crystal  symmetry  system  theory  remark  result
Al8Ir2W(001) surface  Immm, orthorhombic  11.0 Å film  r²SCAN  -  work function 4.79 eV
AgNiTi  I4mm, tetragonal  Al replacing Ni (Al_Ni), 1 in 9  PBEsol+DMFT  -  maximum PM-phase persistent d-shell moment 0.163 μ_B; largest instantaneous d-electron local moment 1.658 μ_B
Mo2Zr2C3(11-20) surface  R3m, rhombohedral  4.7 Å film  r²SCAN  -  surface energy per unit area 2.51 J m-2
AgNa2AsS4  Pmn21, orthorhombic  -  revTPSS  -  median optical transition energy 5.769 eV
Ge7SbSi16  P-3m1, trigonal  far pair  r²SCAN  -  shortest Sb–Sb distance 4.625 angstrom
AgC4N3  Ima2, orthorhombic  Pd replacing Ag (Pd_Ag), 1 in 4  PBEsol+SOC  -  net spin magnetisation per cell 0.991 μ_B; largest on-site spin moment 0.603 μ_B; magnitude of the largest atomic orbital magnetic moment 0.052 μ_B
Sr2Cu2SSeF2  P4mm  Mg substituting for Cu, 1 in 8  HSE06  doubtful: it includes the strain energy of another functional's geometry  ΔE_sub 0.87 eV
MoW3  C2/m, monoclinic  -  r2SCAN+D3(BJ)-ATM  -  electronic DOS in a window of about ±0.4 eV centered on the Fermi energy 0.469 states/eV per atom
Cd3S2Se  R3  -  r2SCAN+D3(BJ)  -  computed maximum gap around the Fermi energy 1.366 eV; computed electronic gap between occupied and empty levels 1.366 eV
CrB-type TaB  -  Ti replacing Ta (Ti_Ta), 1 in 14  BEEF-vdW  -  electronic DOS in a window of about ±0.4 eV centered on the Fermi energy 0.200 states/eV per atom
VAlO4(110) surface  Cmcm, orthorhombic  9.1 Å film  PET-MAD-S 1.6 (machine-learned potential)  -  surface energy per unit area 1.47 J m-2
β-Cu3Ti(100) surface  -  8.5 Å film  EAM (force field)  -  surface energy per unit area 1.55 J m-2
Al2Ga6As3Sb5  Pm, monoclinic  neutral Sb antisite on the Al site (Sb_Al) (next to 3 As and 1 Sb), 32-atom cell  PBEsol  -  average outward movement of the atoms coordinating the defect site 0.242 angstrom; maximum host-atom displacement Δr_max 0.327 angstrom
GdSI  Pmmn  sheet, 1 layer  HSEsol  -  VBM depth below vacuum 7.28 eV
AlCu2Pt(100) surface  I-4m2, tetragonal  7.5 Å film  rev-vdW-DF2  -  electronic DOS in a window of about ±0.2 eV centered on the Fermi energy 0.371 states/eV per atom
RhInF6  C2/m, monoclinic  2D slab, 2 layers  r2SCAN+D3(BJ)  -  CBM depth below vacuum 5.52 eV